Computed values

| compound | symmetry | case | functional | remark | result |
|---|---|---|---|---|---|
| second transition state in the aqueous cleavage of the Si-O bond of C6H18O3Si3 (SMILES C[Si]1(C)O[Si](C)(C)[O:2][Si:1](C)(C)O1, between its mapped atoms) by acid hydrolysis with H3O⁺ | - | 3 further explicit waters, etchant at 1 mol/L, associative path; at this point: Si-O breaks and H transfer | B3LYP-D4/C-PCM | - | Si-O distance (bond to the leaving group) 2.256 Å; magnitude of the imaginary frequency 57 cm-1 |
| amorphous InGaZnO_x (In/Ga/Zn molar ratio 1/3/2) | - | O atom (bonded to 2 Ga and 1 Zn; to 2 Ga and 2 Zn without the defect; 2.54 Å from the defect) at interstitial H (charge -1; as H on metal; nearest metals Ga at 1.6 Å, Ga at 2.4 Å, Zn at 2.4 Å, Ga at 2.8 Å and Zn at 2.9 Å) | LAK on r²SCAN geometries | such values missed their lab check; a learned potential made the glass; usually not the lowest form at this charge; includes a lasting rearrangement of the glass | quadrupole coupling C_Q of ¹⁷O 5.10 MHz |
| polar orthorhombic (Pca21) Hf0.5Zr0.5O2 | - | (111) film at +3% biaxial strain, one quasi-random Hf16Zr16O64 cell, uniform polarization reversal with the polar and spacer layers swapping roles | r²SCAN+rVV10 | not checked against measurements; another path to the same state is lower | switching barrier 52.6 meV per formula unit |
| dissociative electron capture by TiCl₂(NH₂) in the gas phase giving TiCl₂ + NH₂⁻ | - | - | ωB97M-V//ωB97X-D3(BJ) | not checked against measurements | thermochemical threshold energy at 0 K 3.12 eV |
| an isolated pair of neutral Mg and Sb atoms | - | lowest electronic state found, relative to the separate atoms | scalar-relativistic MP2 | not checked against measurements; less sure, as one determinant describes the pair poorly; the basis may hold a barely bound electron too tightly | interaction energy (0.4 Å apart) 2203.6 eV |
| bare (100) face of TiN | - | surface Ti atom (bonded to 5 N, and to 2 C of the adsorbate; 0.1 Å below the adsorbate-free surface's top heavy atom) beside intact adsorbed C2H4, adsorbed at an areal density of 0.86/nm² | RPBE ΔSCF on r²SCAN+rVV10 geometries | its lab check passed, but had no case like this; its calibration, in a metal, may not carry over | core-level Ti 2p3/2 binding energy (from the Fermi level, calibrated to one measured line) 454.80 eV |
| the third intermediate in the aqueous cleavage of the Si-O bond of SiF3-OSi(OH)3 (a cluster model of SiO2) by H2F3⁻ | - | 3 further explicit waters, etchant at 1 mol/L, associative path; at this point: adduct | B3LYP-D4/C-PCM | - | Si-O distance (bond to the leaving group) 1.920 Å |
| reaction TaOF(g) + e⁻ → TaF⁺(g) + O(g) + 2e⁻ | - | - | ωB97M-V//ωB97X-D3(BJ) | not checked against measurements; spin-contaminated | thermochemical threshold energy at 0 K 15.41 eV |
| first transition state in the aqueous cleavage of the Si-Si bond of Si(SiH3)(OH)2-SiH3 (a cluster model of silicon) by water (helped by H3PO4) | - | 3 further explicit waters, etchant at 1 mol/L, direct path with no adduct; at this point: Si-O forms, Si-Si breaks and H transfer | ωB97M-V/SMD//B3LYP-D4 | - | Si-Si Wiberg bond order (bond to the leaving group) 0.24; intrinsic atomic orbital charge on the central Si 1.43 e; intrinsic atomic orbital charge on the leaving Si -0.23 e; Si-O Wiberg bond order (forming bond) 0.65 |
| electron-impact fragmentation of SeI₄ gas into the cation SeI₃⁺ and the atomic anion I⁻ | - | - | ωB97M-V//ωB97X-D3(BJ) | not checked against measurements | thermochemical threshold energy at 0 K 5.03 eV |
| Si(100)(2×1) with two I atoms per dimer (one on each Si) | - | etch step (*Si)2(*SiI)SiI + I2(g) → (*Si)(*SiI)SiI2 + *SiI (I2 breaking the Si-Si back bond), lateral cell size: 1.18 nm² | r²SCAN+rVV10 | this method missed its lab check on barriers; a higher saddle may lie on the way; a lower path may exist; includes the strain of a crowded layer | activation barrier (from the adsorbed state) 2.97 eV; transition-state energy (relative to the separated reactants) 2.65 eV; reverse barrier (from an intermediate) 0.61 eV |
| gas-phase reaction Ta2(CH3O)10 → 2 Ta(CH3O)5 | - | - | ωB97M-V//PBE0-D3(BJ) | not checked against measurements | dissociation enthalpy at 298 K 163.6 kJ/mol |
| aqueous half-reaction [MoOF4(H2O)] + H⁺ + e⁻ ⇌ [MoOF3(HF)(H2O)] | - | - | ωB97M-V/C-PCM//B3LYP-D4 with no outer waters | the same calculation in ωB97M-V/SMD missed its lab check | standard reduction potential vs SHE 0.39 V |
| vacuum-separated ZrO₂ (011) slab containing 8 cation planes and constructed from the non-centrosymmetric orthorhombic structure (space group Pca2_1) | - | ε_biaxial = +3%, 1 OH⁻(ads) on P+ and 1 H⁺(ads) on P− per cell of area 40 Å², polar axis ∥ [001] | r²SCAN+rVV10 | not checked against measurements | change from the bulk in the spacing between cation layers 7 and 8 (counted from the polarization's positive face) -13.9 % |
| Si0.5Ge0.5(100), with OH on each dimer's Si and H on its Ge, on alternate sides of the row | - | surface Si atom (bonded to O, Si and Ge, and to O of the adsorbate; 1.5 Å below the adsorbate-free surface's top heavy atom) beside reacted CO2 (inserted into a surface Ge-Si bond), coverage 0.82 per nm² | r²SCAN on r²SCAN+rVV10 geometries | one random arrangement of the alloy; other products may be lower | Bader charge of Si (ground state) 1.66 e; Bader charge of Si (with the core hole, counting its charge) 1.09 e |
| adsorbate-free W (110) facet | - | C atom (bonded to H, N and C, and to W of the surface; one of 2 alike) of intact adsorbed imidazole, adsorbed at an areal density of 0.88/nm² | PBEsol ΔSCF on r²SCAN+rVV10 geometries | its lab check passed, but had no case like this | core-level C 1s binding energy (from the Fermi level, calibrated to one measured line) 284.81 eV |
| Rh(acac)(CO)₂/purge/HI/purge/H₂/purge sequence for thermal ALD of Rh on Rh(111) | - | doses: 10 Pa for 2 s then 100 Pa for 10 s then 100 Pa for 10 s, with 5 s purges, acac: acetylacetonate | a mean-field microkinetic model on rev-vdW-DF2 (worse than guessing on published processes) | this model missed its lab check; the model has no sink for the precursor's carbon, so any that stays limits growth; saturation is unsure, as dense layers rebuild the surface; no growth of Rh; that may be false, as this functional puts deposition too far uphill; not yet steady | net Rh growth per cycle (100 °C) 0.030 atoms/nm² |
| surface step RuI₂(ads) → RuI(ads) + I(ads) on CsCl-structured RuSi(110) with mixed Ru/Si termination | - | - | r²SCAN+rVV10//rev-vdW-DF2 | the same calculation in rev-vdW-DF2 missed its lab check | activation barrier from the adsorbed reactant 0.55 eV |
| H-terminated diamond(111) (one H per surface C atom) | - | band of the C-H stretch of CH bonded to three C (4 modes per cell) at the reacting site after the step C-H* + MoO2Cl2 → C-MoO2Cl* + HCl, slab model with a cell area of 0.9 nm² | rev-vdW-DF2 | the product may have lower forms | harmonic wavenumber (intensity-weighted mean) 2926 cm-1 |
| adsorbate layer of OH on NbSi₂(101̄2) with Si termination | - | periodic surface cell of 1.53 square nanometres | rev-vdW-DF2 | not checked against measurements; lies above a mixture of thinner and denser layers in rev-vdW-DF2 | mean formation energy per adsorbate (5.9 per nm², against H2O(g) and H2(g)) -1.10 eV |
| Pca2₁ HfO₂ | - | (001) film, +1% biaxial strain, homogeneous switching via Pbcm with O crossing the cation planes | r²SCAN+rVV10 | - | mean travel of the anions relative to the cations 0.699 Å; effective charge of an anion over its travel -2.07 e |
| bare (001)-oriented monoclinic WO₃ surface | - | ordered monolayer of the alcohol C18H38O (R-OH → RO* + H*, R = octadecyl, H* on a surface anion), 2-molecule cell, 3.69 molecules/nm² | rev-vdW-DF2 | protons moved, so the layer isn't quite the equation's product | number of gauche bonds in the tails 0 per cell; mean number of bonds to the surface 1 per molecule; mean bond length from the molecule's O to the surface's W 2.28 Å |
| oxygen interstitial in melt-quenched amorphous InGaZnO₄ (270 K/ps) | - | at a site where it rests at charge 0 as a peroxide ion, with O bonded to In at 2.17 Å, In at 2.23 Å, In at 2.24 Å, and O bonded to Ga at 1.90 Å, In at 2.25 Å | HSE | a learned potential made the glass; not checked against measurements, and a related check on crystals missed; the RPA puts such levels lower in energy; one site in one model | transition level below conduction band (0/-2) 1.07 eV |
| an isolated pair of neutral Ne and Bi atoms | - | lowest electronic state found | scalar-relativistic r²SCAN | - | highest occupied orbital energy (0.25 Å apart) -2.64 eV; highest occupied orbital energy (0.3 Å apart) -3.47 eV; highest occupied orbital energy (0.35 Å apart) -5.01 eV; highest occupied orbital energy (0.4 Å apart) -5.40 eV; highest occupied orbital energy (0.45 Å apart) -5.90 eV; highest occupied orbital energy (0.5 Å apart) -5.36 eV |
| thermal atomic layer deposition of iridium on Ir(111) with Ir(EtCp)(CO)₂ as the precursor and H₂O₂ as the co-reactant | - | doses: 10 Pa for 2 s then 100 Pa for 10 s, with 5 s purges | a mean-field microkinetic model on RPBE//rev-vdW-DF2 (worse than guessing on published processes) | this model missed its lab check; the precursor already loosens a ligand as it lands; the model has no sink for the precursor's carbon, so any that stays limits growth; etching; that may be false, as this functional puts deposition too far uphill; etching may be this functional's error | net Ir growth per cycle (300 °C) -61 atoms/nm²; net Ir growth per cycle (400 °C) -210 atoms/nm² |
| a-Al₂O₃ slab with 7.2 surface OH per nm² | - | reaction SiH2Cl2 → SiH2Cl* + Cl*, 1.11 nm² periodic slab model | optB88-vdW//r²SCAN+rVV10 | r2SCAN+rVV10 missed its lab check on barriers; one patch of a glass that a learned potential made; other bonds change too; the slab has a lower form | transition-state energy (relative to the separated reactants) -0.56 eV |
| a-SiO₂ slab with 4.1 surface OH per nm² | - | FC6H4NH2 adsorbed, 1.45 nm² periodic slab model | transition-state theory on optB88-vdW//r²SCAN+rVV10 | not checked against measurements; one patch of a glass that a learned potential made; the slab has a lower form | Arrhenius activation energy of molecular desorption (250 °C) 1.25 eV; log10 of the rate constant of molecular desorption in s⁻¹ (150 °C) 3.5; log10 of the rate constant of molecular desorption in s⁻¹ (250 °C) 6.3; log10 of the rate constant of molecular desorption in s⁻¹ (350 °C) 8.2; log10 of the rate constant of molecular desorption in s⁻¹ (450 °C) 9.6 |
| adsorbed Si atom on F-precovered Mo(110), F precoverage 10.7 × 10¹⁴ cm⁻² | - | periodic surface cell of 1.12 square nanometres | RPBE//rev-vdW-DF2 | the same calculation in rev-vdW-DF2 missed its lab check on clean surfaces; the layer rearranges into a higher form than its reference, and a lower one may exist; the layer has a lower arrangement that the search missed | formation energy (against SiH4(g) and H2(g)) -0.46 eV; change in adsorption energy from the clean surface (positive if weaker) 0.42 eV |
| electron-impact fragmentation of SnH₃(SH) gas into the cation SnH₂(SH)⁺ and the atomic anion H⁻ | - | - | r²SCAN-D4//ωB97X-D3(BJ) | not checked against measurements | thermochemical threshold energy at 0 K 9.67 eV |
| splitting of the Si–Si bond of the SiGe model cluster Si(GeH₃)₂(OH)-SiH₃ on reaction with the F⁻ anion under aqueous conditions | - | explicit solvation by 3 further H2O, 1 mol dm⁻³ etchant, by an associative mechanism | ωB97M-V/C-PCM//B3LYP-D4 | this method missed its lab check; in ωB97M-V/SMD it lies below a neighboring minimum, so is no barrier from that side | Gibbs energy of the third transition state relative to the separated reactants (H transfer, 25 °C) 46.0 kJ/mol |
| ruthenium metal | No. 225 | (111) coherent twin boundary, 3% compressive strain normal to the plane, including the work done against the constant normal stress | RPBE on r²SCAN geometries | not checked against measurements | fault energy -328 mJ/m² |
| β-trisilicon tetranitride | No. 176 | Au(Si) defect, lowest formation energy configuration for each q | DD-r²SCAN | not checked against measurements | lowest principal value of the elastic dipole (positive if it expands the crystal) (charge -3, Fermi level at the valence band top) 13.7 eV; middle principal value of the elastic dipole (positive if it expands the crystal) (charge -3, Fermi level at the valence band top) 27.7 eV; highest principal value of the elastic dipole (positive if it expands the crystal) (charge -3, Fermi level at the valence band top) 31.8 eV |